Computed values

YbTaO4 (ytterbium orthotantalate) in P2/c, No. 13 by DFT-r2SCAN => Yb phonon band center 133 cm^-1, Ta phonon band center 185 cm^-1, O phonon band center 460 cm^-1
Ba3NiO4 in R-3, No. 148 by r2SCAN+U => mean CLTE (100 K) 12.1 ppm/K, mean CLTE (200 K) 15.6 ppm/K, mean CLTE (300 K) 16.7 ppm/K, mean CLTE (400 K) 17.2 ppm/K, mean CLTE (500 K) 17.4 ppm/K, mean CLTE (700 K) 17.6 ppm/K
Cu2MgO8P2 in P1, No. 1, for T = 600 K by DFT-r2SCAN => 100 × F_cubic/F_harmonic at classical thermal displacements 20, 100 × τ_4ph⁻¹/τ_total⁻¹ for heat-carrying modes 19, wave-like tunneling share of κL in percent 18
F6MnNi in R-3, No. 148 by r2SCAN+U and HSE06 => εs 6
PtSSi in Pca2_1, No. 29 by r2SCAN with spin–orbit coupling => undoped Seebeck coefficient at 900 K in the density-of-states scattering model -668 uV/K
Al6Ge5 in R-3c, No. 167 by DFT-r2SCAN => highest phonon frequency ω_max 357 cm^-1, highest zone-center longitudinal optical phonon frequency 348 cm^-1, ⟨ωph⟩ 205 cm^-1, Debye temperature θD from the average phonon frequency 392 K, largest phonon band gap 15 cm^-1, ZPVE 38.1 meV/atom
CaP2Ru2 in I4/mmm, No. 139 by DFT-r2SCAN => mean force-constant self-term for Ca 75 N/m, mean force-constant self-term for Ru 273 N/m, mean force-constant self-term for P 201 N/m
ZnTe (zinc telluride) by DFT-r2SCAN => rms deviation of zinc atoms from their equilibrium positions along one axis at 0 K 5.0 pm, rms deviation of zinc atoms from their equilibrium positions along one axis at room temperature 12.8 pm, rms deviation of tellurium atoms from their equilibrium positions along one axis at 0 K 4.0 pm, rms deviation of tellurium atoms from their equilibrium positions along one axis at room temperature 11.0 pm